Calculated properties

crystal; space group; method; remark; result
SnTiS2Se2; Pm; DFT (LDA); doubtful: it includes the strain energy of another functional's geometry; formation energy -0.79 eV per atom
SnTaBa2O6; P4/mmm; DFT (PBE); -; volume 15.0 Å³ per atom